According to r²SCAN, BMgRh₃ in #221 has a ρ(300 K) of 21 μΩ cm.

According to HSE06, Rh5Cu in P4/mmm (at 4 GPa) has a mean atomic volume of 13 Å3/atom.

At the HSE06 level, Cl₄MgNaRb in #107 shows an average electron effective mass of 0.42 mₑ.

According to PBEsol+SOC, Pt₃Y₂Zn in #166 has a N(E) within ~0.2 eV of EF of 0.473 states/eV per atom.

According to r²SCAN, AlCuMg₂S₄ in #121 has a mean atomic volume of 20 Å3/atom.

According to HSE06, AsAu₂Ca₂P in #8 has a theoretical bandgap of 0.0 eV.

At the r²SCAN level, HfO₈TiW₂ in #44 shows a formation energy per atom of -2.7 eV/atom.

According to BLYP, LuSe₈V₂Y in #82 ((001) biaxial strain, ε = +0.75%) has an E(ε) − E(0) of 0.657 meV atom⁻¹ and a half-trace of the in-plane stress tensor (compression negative) of 0.519 GPa.

According to AM05, HgO₂Zn in #160 has a mean atomic volume of 14 Å3/atom.

According to PET-OMat-S+D3(BJ) (machine-learned potential), S₅SeZn₆ in #189 has a formation energy per atom of -0.6 eV/atom.

According to AM05, Al₂AsSb in #160 has a theoretical Eg^dir of 0.420 eV.

According to PET-OMat-S+D3(BJ) (machine-learned potential), InGaSe2Te in Cm (-0.75% biaxial strain in the (001) plane) has a mean atomic volume of 27 Å3/atom.

According to PET-MAD-S 1.6 (machine-learned potential), NbSi₂Ti in #31 has a compression modulus of 162 GPa.

According to PBEsol, ZnGe in C2/m has a mean distance between the zinc site and the 7 closest atoms of 2.638 Å.

At the r²SCAN+D3(BJ) level, elemental phosphorus in #164 shows an a-axis lattice constant of 3.264 Å, a cell parameter along the c axis of 4.591 Å, a D_calc of 2.429 g cm⁻³, an average nearest-neighbour interatomic distance of 2.247 Å and an average distance between P and its 3 nearest neighbours of 2.247 Å. As measured, P (white, I-43m) has a density of 1.85 g/cm³.

According to PBEsol, LaRh₂Zn₃ in #191 (+1% [11̄00] uniaxial strain) has a mean atomic volume of 17 Å3/atom.

According to HSE06, CdSe₂Te₂Zn₃ in #6 ((010) biaxial strain, ε = -3.6%) has an a-axis lattice constant of 7.119 Å, a cell parameter along the b axis of 4.398 Å, a cell parameter along the c axis of 7.144 Å, a D_calc of 5.690 g cm⁻³, an average nearest-neighbour interatomic distance of 2.496 Å and a shortest center-to-vertex distance in the Se coordination polyhedron of 2.418 Å.

At the TASK level, Ga5N4Sb in Imm2 shows a theoretical bandgap of 0.0 eV.

At the r²SCAN level, Hf3Sc5In in Imm2 shows an average distance between Hf and its 12 nearest neighbours of 3.196 Å.

According to r²SCAN, FeNiPt₂ in #123 has a total magnetic moment per atom of 1.3 μ_B/atom.

At the PET-OMat-S (machine-learned potential) level, stannite copper manganese tin sulfide in #121 ((110) biaxial strain, ε∥ = +1.5%, ε⊥ = 0) shows a lowest Γ-point phonon frequency excluding acoustic modes (imaginary reported as negative) of 71.43 cm-1.

According to PBEsol, V2GaC in R3m has a compression modulus of 191 GPa.

According to r²SCAN, cubic perovskite lithium metatantalate has a maximum zone-centre phonon frequency ω_max of the modelled cell of 1007 cm-1.

At the r²SCAN level, Nb₃Sb in #223 shows a formation energy per atom of -0.4 eV/atom.